DFT results

| Formula | Symmetry | Case | Functional | Calculated E$_{gap}$ [eV] | experiment |
|---|---|---|---|---|---|
| 2H-SnS2 | P-3m1 | sheet, 2 layers | HSEsol | 2.2 | SnS2 (P-3m1): band gap 2.27 eV (monolayer) |
| (010) Ga$_2$In$_2$As$_3$Sb surface | Cm, monoclinic | 6.3 Å thick film | PBEsol | 0.2 | - |
| (001) rutile MoO$_2$ surface | - | 7.9 Å thick film | PBE | 0.0 | - |
| (100) AlGaS$_3$ surface | C2/m, monoclinic | 15.1 Å thick film | HSE06@PBE | 2.0 | - |
| (010) Ga$_2$AlInP$_4$ surface | Cm, monoclinic | 9.9 Å thick film | PBE+D3(BJ) | 1.5 | - |
| (100) MoW$_2$Si$_6$ surface | Fmmm, orthorhombic | 9.1 Å thick film | PBEsol | 0.0 | - |
| AlGa$_3$Sb$_4$ | Amm2, orthorhombic | - | PBEsol | 0.4 | - |
| EuB6 | Pm-3m | (110) surface, 8.8 Å film | PBEsol | 0.0 | - |
| zircon-type ScAsO$_4$ | I4$_1$/amd, tetragonal | - | HSEsol | 5.5 | - |
| ZrYB$_4$ | Immm, orthorhombic | - | PBE | 0.0 | - |
| V$_2$NiO$_6$ | C2/m, monoclinic | atomically thin sheet, 1-layer | LDA | 0.6 | - |
| (001) Au$_2$Nb$_3$ surface | I4/mmm, tetragonal | 7.6 Å thick film | PBEsol | 0.0 | - |
| SnHfSi$_2$O$_8$ | P1, triclinic | - | HSE06@PBE | 5.1 | - |
| MgZnSi2O6 | C2/c | - | mBJ | 6.1 | - |
| SnHfO$_4$ | Pmma, orthorhombic | - | vdW-DF-cx | 2.6 | - |
| (11$\bar{2}$0) Al$_2$NP surface | P3m1, trigonal | 10.5 Å thick film | HSE06 | 1.8 | - |